Computed values

The band of the antisymmetric C-H stretch of CH3 bonded to N (mixed with the symmetric C-H stretch of CH3 bonded to C; the lower in wavenumber of 2 such; one mode per cell) at the reacting site after the step O-H* + (O)2Hf(NEtMe)2* → (O)3Hf(NEtMe)* + HNEtMe (earlier: Hf(NEtMe)4 binds at O-H and loses NEtMe as HNEtMe, then the grafted group loses NEtMe as HNEtMe to another O-H) on a-SiO₂ surface at a coverage of 4.1 OH/nm² (cell area 1.5 nm²) was studied in rev-vdW-DF2 (remark: one small patch, and a learned potential made the glass; the product may have lower forms), where its mean length of the stretching bonds equals 1.106 Å.